Q: What does DD-r2SCAN give for the F_{O}-Ti_{Hf} complex in monoclinic HfO2 (space group P21/c, monoclinic) (lowest-energy configuration for each charge state) (remark: not checked against measurements)?
A: The defect relaxation volume for q = 0 is -1.6 Å³.

Q: What does r2SCAN meta-GGA give for the O_{C}-O_{C} complex in 4H-SiC (lowest-energy configuration for each charge state) (remark: not checked against measurements)?
A: The ΔV_rel (q = +2, EF = EV) is 1.5 Å³, the relaxation volume at charge +2, Fermi level at the bottom of the conduction band is 2.2 Å³, the strain derivative of the defect formation energy, dE_f/dε, for biaxial tension in the (001) plane, q = +2, EF at the VBM is -151 meV/%, the lowest slope of formation energy vs. tensile strain among defect orientations, uniaxial stress along [100], charge +2, Fermi level at the valence band maximum is -232 meV/% and the formation energy change per unit tensile strain under [100] uniaxial stress, highest value over orientations, q = +2, EF at the valence band maximum is 74 meV/%.

Q: What does r2SCAN meta-GGA give for As_{i} in cubic Y2O3 (space group Ia-3, cubic) (most stable configuration on the diffusion path) (remark: a rival form or path lies close; not checked against measurements)?
A: The ΔV_rel (q = -1, EF = EV) is 25.5 Å³ and the relaxation volume at charge -1, Fermi level at the bottom of the conduction band is 21.1 Å³.

Q: What does r2SCAN meta-GGA give for the B_{Ge}-Sb_{Si} complex in zinc blende Si0.5Ge0.5 (chemically ordered alloy, most stable configuration at every charge state) (remark: not checked against measurements)?
A: The defect relaxation volume for q = 0 is -8.0 Å³, the slope of the defect formation energy versus biaxial strain in the (001) plane (tensile positive) for charge state 0 is 55 meV/%, the minimum ∂E_form/∂ε over orientations, uniaxial tension along [110] with lateral relaxation, charge state 0 is 20 meV/% and the maximum ∂E_form/∂ε over orientations, uniaxial tension along [110] with lateral relaxation, charge state 0 is 33 meV/%.

Q: What does HSE06 hybrid DFT give for Nb_{Si} in low quartz (SiO2) (lowest-energy configuration for each charge state) (remark: not checked against measurements)?
A: The ΔV_rel (q = -1, EF = EV) is 22.3 Å³ and the relaxation volume at charge -1, Fermi level at the bottom of the conduction band is 5.5 Å³.

Task: estimate the HSEsol result for the V_{Al}-V_{O} complex in alpha-Al2O3 (lowest-energy configuration for each charge state) (remark: not checked against measurements).
Answer: ΔV_rel (q = +1, EF = EV) 4.4 Å³ and relaxation volume at charge +1, Fermi level at the bottom of the conduction band 12.4 Å³

Q: What does GGA-PBEsol give for interstitial Hf in diamond cubic Si (space group Fd-3m) (in the lowest form on its migration path) (remark: the same calculation in r2SCAN missed its lab check)?
A: The defect relaxation volume for q = 0 is 9.4 Å³.

Task: estimate the r2SCAN meta-GGA result for Si vacancy migration in WSi2 (space group I4/mmm, tetragonal) (matrix self-diffusion).
Answer: ground-state relaxation volume -2.5 Å³ and defect relaxation volume in the saddle-point configuration -0.7 Å³

Task: estimate the r2SCAN meta-GGA result for the Y_{Al}-H_{i} complex in wurtzite AlN (lowest-energy configuration for each charge state) (remark: not checked against measurements).
Answer: ΔV_rel (q = +1, EF = EV) 14.4 Å³, relaxation volume at charge +1, Fermi level at the bottom of the conduction band 21.2 Å³, strain derivative of the defect formation energy, dE_f/dε, for biaxial tension in the (001) plane, q = +1, EF at the VBM -228 meV/%, lowest slope of formation energy vs. tensile strain among defect orientations, uniaxial stress along [100], charge +1, Fermi level at the valence band maximum -83 meV/% and formation energy change per unit tensile strain under [100] uniaxial stress, highest value over orientations, q = +1, EF at the valence band maximum -77 meV/%

Q: What does r2SCAN meta-GGA give for Al_{Zr} in Al3Zr (space group Pm-3m, cubic)?
A: The relaxation volume V_rel calculated with a supercell of 216 lattice sites is -1.3 Å³, the separation between the defect atom and its nearest Al neighbour is 2.82 Å and the QTAIM charge of the Al defect atom is 0.13 e.

Task: estimate the DD-r2SCAN result for Al on Zn's site next to N on O's site in InGaZnO4 (space group P2/m) (with its cations ordered, in its lowest form at each charge) (remark: not checked against measurements).
Answer: ΔV_rel (q = +1, EF = EV) -0.3 Å³ and relaxation volume at charge +1, Fermi level at the bottom of the conduction band 3.3 Å³

Q: What does r2SCAN meta-GGA give for N_{i} in IrAl (space group Pm-3m, cubic) (lowest-energy site without ZPE, N coordinated by 4 Al and 2 Ir) (remark: the real crystal is probably full of vacancies, unlike this ideal one; rough, from a coarse k-mesh)?
A: The Ω_rel is 10.9 Å³.

Task: estimate the r2SCAN meta-GGA result for Hg_{Si} in β-Si3N4 (lowest-energy configuration for each charge state) (remark: not checked against measurements).
Answer: ΔV_rel (q = -2, EF = EV) 17.7 Å³, relaxation volume at charge -2, Fermi level at the bottom of the conduction band 13.0 Å³, strain derivative of the defect formation energy, dE_f/dε, for biaxial tension in the (001) plane, q = -2, EF at the VBM -403 meV/%, lowest slope of formation energy vs. tensile strain among defect orientations, uniaxial stress along [100], charge -2, Fermi level at the valence band maximum -160 meV/% and formation energy change per unit tensile strain under [100] uniaxial stress, highest value over orientations, q = -2, EF at the valence band maximum -38 meV/%

Task: estimate the HSE06 hybrid DFT result for Ga_{i} in A-type La2O3 (most stable configuration on the diffusion path) (remark: a rival form or path lies close; not checked against measurements).
Answer: ΔV_rel (q = +1, EF = EV) 18.6 Å³ and relaxation volume at charge +1, Fermi level at the bottom of the conduction band 19.5 Å³

Q: What does r2SCAN meta-GGA give for interstitial Cl in Ta (space group Im-3m)?
A: The relaxation volume V_rel calculated with a supercell of 216 lattice sites is 18.9 Å³, the separation between the defect atom and its nearest Ta neighbour is 2.23 Å and the QTAIM charge of the Cl defect atom is -1.34 e.

Q: What does r2SCAN meta-GGA give for the F_{N}-H_{i} complex in wurtzite GaN (lowest-energy configuration for each charge state) (remark: the pair may not be bound; not checked against measurements)?
A: The ΔV_rel (q = +3, EF = EV) is 13.5 Å³, the relaxation volume at charge +3, Fermi level at the bottom of the conduction band is 30.6 Å³, the strain derivative of the defect formation energy, dE_f/dε, for biaxial tension in the (001) plane, q = +3, EF at the VBM is -334 meV/%, the lowest slope of formation energy vs. tensile strain among defect orientations, uniaxial stress along [100], charge +3, Fermi level at the valence band maximum is -132 meV/% and the formation energy change per unit tensile strain under [100] uniaxial stress, highest value over orientations, q = +3, EF at the valence band maximum is -98 meV/%.

Task: estimate the DD-r2SCAN result for interstitial N in monoclinic ZrO2 (space group P21/c) (in its lowest form at each charge) (remark: not checked against measurements).
Answer: ΔV_rel (q = -1, EF = EV) 7.0 Å³, relaxation volume at charge -1, Fermi level at the bottom of the conduction band 6.7 Å³, strain derivative of the defect formation energy, dE_f/dε, for biaxial tension in the (001) plane, q = -1, EF at the VBM -81 meV/% and formation energy strain slope, uniaxial tension ∥ [100], q = -1, EF − E_VBM = 0 -70 meV/%

Q: What does HSE06 hybrid DFT give for interstitial C in beta-Ga2O3 (space group C2/m) (in its lowest form at each charge) (remark: not checked against measurements)?
A: The defect relaxation volume for q = 0 is 13.4 Å³, the slope of the defect formation energy versus biaxial strain in the (001) plane (tensile positive) for charge state 0 is -188 meV/% and the dE_f/dε (uniaxial stress ∥ [100], tensile ε > 0, q = 0) is -27 meV/%.

Q: What does HSE06 hybrid DFT give for Mn on Sn's site in rutile SnO2 (space group P42/mnm) (in its lowest form at each charge) (remark: not checked against measurements)?
A: The ΔV_rel (q = -1, EF = EV) is -2.4 Å³ and the relaxation volume at charge -1, Fermi level at the bottom of the conduction band is -11.2 Å³.

Q: What does HSE06 hybrid DFT give for a vacancy of Zn next to interstitial H in wurtzite ZnO (space group P63mc) (in its lowest form at each charge) (remark: not checked against measurements)?
A: The ΔV_rel (q = -1, EF = EV) is 0.1 Å³, the relaxation volume at charge -1, Fermi level at the bottom of the conduction band is -2.5 Å³, the strain derivative of the defect formation energy, dE_f/dε, for biaxial tension in the (001) plane, q = -1, EF at the VBM is 12 meV/%, the lowest slope of formation energy vs. tensile strain among defect orientations, uniaxial stress along [100], charge -1, Fermi level at the valence band maximum is -4 meV/% and the formation energy change per unit tensile strain under [100] uniaxial stress, highest value over orientations, q = -1, EF at the valence band maximum is 7 meV/%.

Q: What does RPBE give for Li_{Ti} in alpha-Ti (remark: the same calculation in PBEsol missed its lab check)?
A: The Ω_rel is -1.8 Å³, the rate of change of formation energy with (001) in-plane biaxial tensile strain is 17 meV/% and the strain derivative of the defect formation energy under uniaxial tension along [100] is 5 meV/%.

Task: estimate the GGA-PBEsol result for Li_{Ni} in fcc Ni (remark: the same calculation in RPBE missed its lab check).
Answer: Ω_rel -0.2 Å³, rate of change of formation energy with (111) in-plane biaxial tensile strain 4 meV/% and strain derivative of the defect formation energy under uniaxial tension along [100] 1 meV/%

Task: estimate the GGA-PBEsol result for Fe_{Co} in hcp Co (space group P63/mmc, hexagonal) (remark: the same calculation in RPBE missed its lab check).
Answer: Ω_rel 0.8 Å³, rate of change of formation energy with (001) in-plane biaxial tensile strain -3 meV/% and strain derivative of the defect formation energy under uniaxial tension along [100] -1 meV/%